DFT results

AsS5F (space group P1)
functional: r2SCAN and r2SCAN+rVV10
remark: signs depend on the cell's orientation
Pockels coefficient r11: 0.28 pm/V
Pockels coefficient r21: 0.18 pm/V
Pockels coefficient r61: -0.15 pm/V
Pockels coefficient r12: -0.11 pm/V
Pockels coefficient r52: -0.11 pm/V
Pockels coefficient r42: 0.01 pm/V

MgCaSrSbAs (space group #36)
functional: r2SCAN and r2SCAN+rVV10
remark: signs depend on the cell's orientation
Pockels coefficient r33: 1.81 pm/V
Pockels coefficient r51: 1.54 pm/V
Pockels coefficient r23: -0.97 pm/V
Pockels coefficient r13: 0.76 pm/V
Pockels coefficient r42: -0.48 pm/V

Mg3WN4 (space group Pmn21)
functional: r2SCAN
remark: signs depend on the cell's orientation
Pockels coefficient r13: -0.65 pm/V
Pockels coefficient r51: -0.63 pm/V
Pockels coefficient r33: -0.61 pm/V
Pockels coefficient r42: -0.48 pm/V
Pockels coefficient r23: -0.38 pm/V

GaZn2PN4 (space group #82)
functional: r2SCAN
remark: signs depend on the cell's orientation
Pockels coefficient r41: -0.61 pm/V
Pockels coefficient r63: -0.59 pm/V
Pockels coefficient r51: 0.09 pm/V
Pockels coefficient r13: 0.07 pm/V

lithium rubidium molybdate (RbLiMoO4) (space group #9)
functional: r2SCAN
remark: signs depend on the cell's orientation
Pockels coefficient r62: 1.21 pm/V
Pockels coefficient r33: 1.19 pm/V
Pockels coefficient r53: -0.99 pm/V
Pockels coefficient r31: -0.74 pm/V
Pockels coefficient r51: -0.72 pm/V
Pockels coefficient r23: -0.63 pm/V

CdAg4Si2S7 (space group #9)
functional: r2SCAN
remark: signs depend on the cell's orientation
Pockels coefficient r23: 0.60 pm/V
Pockels coefficient r31: -0.58 pm/V
Pockels coefficient r11: -0.58 pm/V
Pockels coefficient r53: -0.50 pm/V

Sb3AsS6 (space group Pmc21)
functional: r2SCAN and r2SCAN+rVV10
remark: signs depend on the cell's orientation
Pockels coefficient r51: -35.4 pm/V
Pockels coefficient r42: 6.27 pm/V
Pockels coefficient r23: 1.04 pm/V
Pockels coefficient r33: 0.93 pm/V
Pockels coefficient r13: -0.32 pm/V

ordered Ge0.3125Si0.6875 (space group #1)
functional: r2SCAN
remark: signs depend on the cell's orientation
Pockels coefficient r11: 0.00 pm/V
Pockels coefficient r41: 0.00 pm/V
Pockels coefficient r52: 0.00 pm/V
Pockels coefficient r51: 0.00 pm/V
Pockels coefficient r13: 0.00 pm/V
Pockels coefficient r42: 0.00 pm/V

Sn3SrCs4Se9 (space group #146)
functional: r2SCAN and r2SCAN+rVV10
remark: signs depend on the cell's orientation
Pockels coefficient r33: 7.38 pm/V
Pockels coefficient r22: -3.85 pm/V
Pockels coefficient r51: -2.79 pm/V
Pockels coefficient r13: -1.93 pm/V
Pockels coefficient r11: 0.65 pm/V
Pockels coefficient r41: -0.57 pm/V

MgAl2TiO6 (space group R3)
functional: r2SCAN
remark: signs depend on the cell's orientation
Pockels coefficient r33: -3.61 pm/V
Pockels coefficient r11: -2.56 pm/V
Pockels coefficient r22: 1.10 pm/V
Pockels coefficient r13: 0.55 pm/V
Pockels coefficient r51: -0.48 pm/V
Pockels coefficient r41: -0.32 pm/V

ordered BaSe1.5S0.5 (space group #1)
functional: r2SCAN and r2SCAN+rVV10
remark: signs depend on the cell's orientation
Pockels coefficient r22: 0.93 pm/V
Pockels coefficient r31: -0.70 pm/V
Pockels coefficient r11: -0.66 pm/V
Pockels coefficient r12: 0.57 pm/V
Pockels coefficient r13: 0.45 pm/V
Pockels coefficient r63: -0.42 pm/V

ordered AgBSe1.5S0.5 (space group #5)
functional: r2SCAN
remark: signs depend on the cell's orientation
Pockels coefficient r41: -0.99 pm/V
Pockels coefficient r22: -0.15 pm/V

InPSeS3 (space group #1)
functional: r2SCAN and r2SCAN+rVV10
remark: signs depend on the cell's orientation
Pockels coefficient r61: 0.48 pm/V
Pockels coefficient r33: 0.43 pm/V
Pockels coefficient r21: -0.42 pm/V
Pockels coefficient r31: 0.32 pm/V
Pockels coefficient r62: -0.21 pm/V
Pockels coefficient r12: 0.11 pm/V

silicon monotelluride (SiTe) (space group #8)
functional: r2SCAN and r2SCAN+rVV10
remark: signs depend on the cell's orientation
Pockels coefficient r21: -3.48 pm/V
Pockels coefficient r62: -2.09 pm/V
Pockels coefficient r23: 0.95 pm/V
Pockels coefficient r42: -0.09 pm/V

half-Heusler TaFeSb (space group F-43m)
functional: r2SCAN
remark: signs depend on the cell's orientation
Pockels coefficient r41: -1.77 pm/V

half-Heusler hafnium nickel stannide
functional: r2SCAN
remark: signs depend on the cell's orientation
Pockels coefficient r41: 1.06 pm/V

KCdCO3F (space group #188)
functional: r2SCAN
remark: signs depend on the cell's orientation
Pockels coefficient r22: -3.32 pm/V

AlInMgS4 (space group #82)
functional: r2SCAN
remark: signs depend on the cell's orientation
Pockels coefficient r41: -2.44 pm/V
Pockels coefficient r63: -1.87 pm/V
Pockels coefficient r51: -0.81 pm/V
Pockels coefficient r13: -0.52 pm/V

NdK2P5O15 (space group #9)
functional: r2SCAN
remark: signs depend on the cell's orientation
Pockels coefficient r33: 0.70 pm/V
Pockels coefficient r13: -0.56 pm/V
Pockels coefficient r62: 0.46 pm/V
Pockels coefficient r23: 0.38 pm/V
Pockels coefficient r11: -0.30 pm/V
Pockels coefficient r51: -0.28 pm/V

Al2BaSiS6 (space group #1)
functional: r2SCAN
remark: signs depend on the cell's orientation
Pockels coefficient r13: 0.62 pm/V
Pockels coefficient r31: 0.51 pm/V
Pockels coefficient r41: 0.46 pm/V
Pockels coefficient r52: 0.42 pm/V
Pockels coefficient r63: 0.40 pm/V
Pockels coefficient r53: 0.35 pm/V

CuAgY2O4 (space group #187)
functional: r2SCAN
remark: signs depend on the cell's orientation
Pockels coefficient r22: -0.45 pm/V

Pr4O4Se3 (space group #38)
functional: r2SCAN
remark: signs depend on the cell's orientation
Pockels coefficient r51: 7.14 pm/V
Pockels coefficient r13: 7.06 pm/V
Pockels coefficient r33: 1.14 pm/V
Pockels coefficient r23: -0.09 pm/V
Pockels coefficient r42: 0.08 pm/V

Mg3Te2Se (space group #9)
functional: r2SCAN and r2SCAN+rVV10
remark: signs depend on the cell's orientation
Pockels coefficient r33: 0.99 pm/V
Pockels coefficient r11: -0.66 pm/V
Pockels coefficient r62: 0.64 pm/V
Pockels coefficient r21: 0.64 pm/V
Pockels coefficient r42: -0.47 pm/V
Pockels coefficient r51: -0.46 pm/V

Sn3Mg2O8 (space group #186)
functional: r2SCAN
remark: signs depend on the cell's orientation
Pockels coefficient r33: 1.19 pm/V
Pockels coefficient r13: -0.57 pm/V
Pockels coefficient r51: -0.12 pm/V